Simulation summary

Calculations on C₁₆H₁₄CaN₂O₄ (space group C2/c) with r²SCAN yield a r2SCAN band gap without spin-orbit coupling of 2.97 eV. Calculations on Ge4 Ni6 Sc1 (space group P-6m2) with r²SCAN (remark: metallic, and in good metals electrons carry most of the heat) yield a B/G of 2.96, a compressional wave velocity of 5.55 km/s, a vt of 2.68 km/s, an average speed of sound of 3.01 km/s, a Debye temperature of 380 K and a glass limit of κ_lat of 1.1 W/mK. With r²SCAN, we obtain for LaPd2In (space group P63/mmc) an E_form of -0.85 eV/atom. Calculations on Au2 Ga8 Ni3 (space group Cmmm) with r²SCAN yield a number of electrons in occupied 3d states per Ni atom of 8.9, a centroid of the occupied Ni 3d PDOS (EF = 0) of -2.39 eV, a number of electrons in occupied 5d states per Au atom of 9.5, a centroid of the occupied Au 5d PDOS (EF = 0) of -5.69 eV, a number of electrons in occupied 4s states per Ga atom of 1.1 and a centroid of the occupied Ga 4s PDOS (EF = 0) of -7.13 eV. Calculations on Ag3 Sn1 Te2 (space group C2/m) with r2SCAN+rVV10 yield a number of electrons in occupied 5s states per Te atom of 1.8, a centroid of the occupied Te 5s PDOS (EF = 0) of -12.13 eV, a number of electrons in occupied 5p states per Te atom of 4.6 and a centroid of the occupied Te 5p PDOS (EF = 0) of -3.58 eV. Calculations on Cu3 Te8 V4 (space group R3m) with r²SCAN yield a μ_Cu of -0.07 Bohr magnetons. With r²SCAN, we obtain for Ce1 La1 N4 V1 (space group Cmcm) a calculated band gap of 0.00 eV. With r²SCAN, we obtain for Cd1 O6 Pb2 Pt1 (space group Cmmm) a L* value of 53, a CIELAB red-green coordinate a* of 0.00, a CIE 1976 b* coordinate of 1 and a chroma C* of 1.